Calculations on an O atom (bonded to 3 In and 1 Ga; 2.65 Å from the defect) at an O vacancy with one H 3.0 Å away (charge -1; as H on metal; the missing O was bonded to 1 In, 1 Ga and 1 Zn; the metals nearest to the vacant site are Zn at 1.6 Å, In at 2.0 Å, Ga at 2.5 Å, Zn at 3.1 Å and Zn at 3.5 Å) in a-InGaZnO<sub>4</sub> obtained at a quenching rate of 270 K ps⁻¹ with HSE06 on r²SCAN geometries (remark: such values missed their lab check; a learned potential made the glass; it may ionize in a larger cell; metals trap two of the electrons, and in HSE06 such forms are almost never as stable as charge +1; includes a lasting rearrangement of the glass) yield a ¹⁷O quadrupolar coupling constant C_Q of -2.96 MHz.
With r²SCAN, we obtain for an O atom (bonded to 2 Ga and 2 Zn; 3.93 Å from the defect) at an O vacancy with one H 2.3 Å away (charge -1; as H on metal; the missing O was bonded to 2 In and 1 Zn; the metals nearest to the vacant site are In at 1.6 Å, In at 1.8 Å, Zn at 2.3 Å, Zn at 2.8 Å and Zn at 3.3 Å) in a-In–Ga–Zn–O with cation ratio In:Ga:Zn = 2:1:2 (remark: such values missed their lab check; a learned potential made the glass; metals trap two of the electrons, and in HSE06 such forms are almost never as stable as charge +1) a ¹⁷O quadrupolar coupling constant C_Q of 1.49 MHz and a quadrupolar asymmetry parameter η<sub>Q</sub> of 0.13.
Calculations on an O atom (of a hydroxyl; neighbours Zn at 2.06 Å (which has 4 O), Zn at 2.15 Å (4 O), In at 2.25 Å (6 O); H at 0.973 Å; 0.97 Å from the defect) at interstitial H (charge +1; as a hydroxyl; nearest metals Zn at 2.4 Å, Zn at 2.5 Å, In at 2.6 Å, Ga at 2.6 Å and Ga at 2.8 Å) in a-In–Ga–Zn–O with cation ratio In:Ga:Zn = 4:1:1 with LAK on r²SCAN geometries (remark: such values missed their lab check; a learned potential made the glass) yield a ¹⁷O quadrupolar coupling constant C_Q of -5.99 MHz and a quadrupolar asymmetry parameter η<sub>Q</sub> of 0.11.
Calculations on an O atom (bonded to 2 Ga and 1 Zn; 3.65 Å from the defect) at interstitial H (charge -1; as H on metal; nearest metals Zn at 1.6 Å, Zn at 1.7 Å, Zn at 2.8 Å, Ga at 3.0 Å and Zn at 3.1 Å) in amorphous Ga-Zn-O with Ga:Zn = 2:1 with LAK on r²SCAN geometries (remark: such values missed their lab check; a learned potential made the glass; usually not the lowest form at this charge) yield a ¹⁷O quadrupolar coupling constant C_Q of 5.36 MHz.
Calculations on an O atom (bonded to 3 Ga; 3.70 Å from the defect) at interstitial H (charge -1; as H on metal; nearest metals Ga at 1.7 Å, Zn at 1.9 Å, Ga at 2.5 Å, Ga at 2.6 Å and Ga at 3.2 Å) in a-In–Ga–Zn–O with cation ratio In:Ga:Zn = 1:4:1 with r²SCAN (remark: such values missed their lab check; a learned potential made the glass; usually not the lowest form at this charge) yield a ¹⁷O quadrupolar coupling constant C_Q of 5.16 MHz and a quadrupolar asymmetry parameter η<sub>Q</sub> of 0.27.
With LAK on r²SCAN geometries, we obtain for an O atom (bonded to 1 Ga and 3 Zn; 2.92 Å from the defect) at an O vacancy holding one H (charge -1; as H on metal; the missing O was bonded to 2 Ga and 2 Zn; nearest metals Zn at 1.6 Å, Ga at 1.8 Å, Ga at 2.1 Å, Zn at 2.2 Å and Ga at 3.2 Å) in amorphous Ga-Zn-O with Ga:Zn = 5:1 (remark: such values missed their lab check; a learned potential made the glass; metals trap two of the electrons) a ¹⁷O quadrupolar coupling constant C_Q of 3.78 MHz.
With r²SCAN, we obtain for an O atom (bonded to 2 In and 1 Ga; 2.25 Å from the defect) at an O vacancy (charge +2; the missing O was bonded to 1 In and 2 Ga; nearest metals Ga at 2.1 Å, In at 2.3 Å, Ga at 2.4 Å, Ga at 3.0 Å and In at 3.5 Å) in amorphous In-Ga oxide (In:Ga = 1:1) (remark: such values missed their lab check; a learned potential made the glass) a ¹⁷O quadrupolar coupling constant C_Q of 5.01 MHz and a quadrupolar asymmetry parameter η<sub>Q</sub> of 0.15.
With HSE06 on r²SCAN geometries, we obtain for an O atom (bonded to 2 In and 2 Zn at 1.94 to 2.12 Å) in amorphous In-Ga-Zn oxide (In:Ga:Zn = 3:1:1) (defect-free, quenched sample 8) (remark: such values missed their lab check; a learned potential made the glass) a ¹⁷O quadrupolar coupling constant C_Q of -2.34 MHz.
With LAK on r²SCAN geometries, we obtain for an O atom (bonded to 2 In and 2 Zn; 3.18 Å from the defect) at an O vacancy holding one H (charge -1; as H on metal; the missing O was bonded to 1 Ga and 3 Zn; nearest metals Ga at 1.8 Å, Zn at 1.9 Å, Zn at 2.5 Å, Zn at 2.9 Å and Zn at 3.3 Å) in a-In–Ga–Zn–O with cation ratio In:Ga:Zn = 2:1:3 (remark: such values missed their lab check; a learned potential made the glass; it may ionize in a larger cell; metals trap two of the electrons, and in HSE06 such forms are almost never as stable as charge +1) a ¹⁷O quadrupolar coupling constant C_Q of 1.43 MHz.
With LAK on r²SCAN geometries, we obtain for an O atom (bonded to 2 In and 1 Ga; 3.98 Å from the defect) at interstitial H (charge +1; as a hydroxyl; nearest metals Zn at 2.4 Å, In at 2.5 Å, Zn at 2.5 Å, Ga at 2.6 Å and Zn at 2.7 Å) in a-In–Ga–Zn–O with cation ratio In:Ga:Zn = 3:2:1 (remark: such values missed their lab check; a learned potential made the glass) a ¹⁷O quadrupolar coupling constant C_Q of 5.29 MHz.
Calculations on an O atom (bonded to 5 In at 2.13 to 2.54 Å) in In<sub>2</sub>O<sub>3</sub> (amorphous) (undefected host, quenched structure no. 5) with r²SCAN (remark: such values missed their lab check; a learned potential made the glass; the sign means little, as η is near 1) yield a ¹⁷O quadrupolar coupling constant C_Q of 3.24 MHz and a quadrupolar asymmetry parameter η<sub>Q</sub> of 0.95.
With r²SCAN, we obtain for an O atom (bonded to 2 Ga at 1.76 to 1.77 Å) in amorphous In-Ga-O with In:Ga = 1:2 (undefected host, quenched structure no. 7) (remark: such values missed their lab check; a learned potential made the glass) a ¹⁷O quadrupolar coupling constant C_Q of -6.94 MHz and a quadrupolar asymmetry parameter η<sub>Q</sub> of 0.41.
Calculations on an O atom (bonded to 4 In at 2.15 to 2.26 Å) in amorphous In-Zn-O with In:Zn = 5:1 (undefected host, quenched structure no. 6) with r²SCAN (remark: such values missed their lab check; a learned potential made the glass) yield a ¹⁷O quadrupolar coupling constant C_Q of 2.36 MHz and a quadrupolar asymmetry parameter η<sub>Q</sub> of 0.54.
With r²SCAN, we obtain for an O atom (bonded to 1 Ga and 2 Zn; 2.68 Å from the defect) at interstitial H (charge -1; as H on metal; nearest metals Zn at 1.6 Å, Zn at 1.8 Å, Ga at 2.8 Å, Zn at 2.9 Å and Zn at 2.9 Å) in amorphous Ga-Zn-O with Ga:Zn = 1:1 (remark: such values missed their lab check; a learned potential made the glass; usually not the lowest form at this charge) a ¹⁷O quadrupolar coupling constant C_Q of 3.28 MHz and a quadrupolar asymmetry parameter η<sub>Q</sub> of 0.78.
With HSE06 on r²SCAN geometries, we obtain for an O atom (bonded to 2 In and 1 Zn at 1.95 to 2.11 Å) in a-In–Ga–Zn–O with cation ratio In:Ga:Zn = 5:1:6 (undefected host, quenched structure no. 6) (remark: such values missed their lab check; a learned potential made the glass) a ¹⁷O quadrupolar coupling constant C_Q of -5.38 MHz.
Calculations on an O atom (bonded to 2 In and 1 Ga; 2.84 Å from the defect) at interstitial H (charge -1; as a hydroxyl; nearest metals Ga at 2.5 Å, In at 2.6 Å, In at 2.7 Å, Ga at 2.8 Å and In at 3.5 Å) in amorphous In-Ga-O with In:Ga = 2:1 with LAK on r²SCAN geometries (remark: such values missed their lab check; a learned potential made the glass; it may ionize in a larger cell; metals trap two of the electrons, and in HSE06 such forms are almost never as stable as charge +1) yield a ¹⁷O quadrupolar coupling constant C_Q of 4.65 MHz.
Calculations on an O atom (bonded to 3 In and 1 Zn; 3.55 Å from the defect) at an O vacancy (charge +2; the missing O was bonded to 2 In and 1 Zn; nearest metals In at 2.4 Å, Zn at 2.6 Å, In at 2.8 Å, In at 3.0 Å and In at 3.1 Å) in amorphous In-Zn-O with In:Zn = 2:1 with HSE06 on r²SCAN geometries (remark: such values missed their lab check; a learned potential made the glass; the sign means little, as η is near 1) yield a ¹⁷O quadrupolar coupling constant C_Q of -3.49 MHz.
With r²SCAN, we obtain for an O atom (bonded to 2 In and 2 Zn at 2.01 to 2.21 Å) in amorphous In-Zn-O with In:Zn = 1:3 (undefected host, quenched structure no. 5) (remark: such values missed their lab check; a learned potential made the glass) a ¹⁷O quadrupolar coupling constant C_Q of 1.79 MHz and a quadrupolar asymmetry parameter η<sub>Q</sub> of 0.04.
Calculations on an O atom (bonded to 2 In and 1 Ga; 3.25 Å from the defect) at an O vacancy (charge 0; the missing O was bonded to 2 In and 2 Ga; nearest metals Ga at 1.6 Å, In at 2.0 Å, In at 2.2 Å, Ga at 2.2 Å and Zn at 3.5 Å) in amorphous In-Ga-Zn oxide (In:Ga:Zn = 2:3:1) with HSE06 on r²SCAN geometries (remark: such values missed their lab check; a learned potential made the glass) yield a ¹⁷O quadrupolar coupling constant C_Q of 3.62 MHz.
With r²SCAN, we obtain for an O atom (bonded to 3 Ga; to 2 Ga without the defect; 2.30 Å from the defect) at an O vacancy holding one H (charge -1; as H on metal; the missing O was bonded to 3 Ga; nearest metals Ga at 1.6 Å, Ga at 1.8 Å, Ga at 2.5 Å, Ga at 3.4 Å and Ga at 3.6 Å) in amorphous In-Ga oxide (In:Ga = 1:5) (remark: such values missed their lab check; a learned potential made the glass; metals trap two of the electrons, and in HSE06 such forms are almost never as stable as charge +1) a ¹⁷O quadrupolar coupling constant C_Q of 5.33 MHz and a quadrupolar asymmetry parameter η<sub>Q</sub> of 0.65.
Calculations on an O atom (bonded to 4 Ga at 1.93 to 2.20 Å) in Ga<sub>2</sub>O<sub>3</sub> (amorphous) (undefected host, quenched structure no. 8) with r²SCAN (remark: such values missed their lab check; a learned potential made the glass) yield a ¹⁷O quadrupolar coupling constant C_Q of -2.22 MHz and a quadrupolar asymmetry parameter η<sub>Q</sub> of 0.17.
Calculations on an O atom (bonded to 2 In and 1 Ga at 1.92 to 2.13 Å) in a-In–Ga–Zn–O with cation ratio In:Ga:Zn = 10:1:1 (undefected host, quenched structure no. 6) with HSE06 on r²SCAN geometries (remark: such values missed their lab check; a learned potential made the glass; the sign means little, as η is near 1) yield a ¹⁷O quadrupolar coupling constant C_Q of 4.65 MHz.
With HSE06 on r²SCAN geometries, we obtain for an O atom (bonded to 1 In, 2 Ga and 1 Zn; 3.03 Å from the defect) at interstitial H (charge +1; as a hydroxyl; nearest metals Zn at 2.4 Å, Ga at 2.4 Å, In at 2.6 Å, In at 2.6 Å and In at 2.7 Å) in amorphous In-Ga-Zn oxide (In:Ga:Zn = 1:2:1) (remark: such values missed their lab check; a learned potential made the glass) a ¹⁷O quadrupolar coupling constant C_Q of -2.84 MHz.
Calculations on an O atom (bonded to 2 In and 2 Zn; 2.81 Å from the defect) at interstitial H (charge +1; as a hydroxyl; nearest metals Zn at 2.5 Å, In at 2.6 Å, Zn at 2.7 Å, Ga at 2.9 Å and Zn at 2.9 Å) in amorphous In-Ga-Zn oxide (In:Ga:Zn = 2:1:1) with r²SCAN (remark: such values missed their lab check; a learned potential made the glass; includes a lasting rearrangement of the glass) yield a ¹⁷O quadrupolar coupling constant C_Q of 2.91 MHz and a quadrupolar asymmetry parameter η<sub>Q</sub> of 0.81.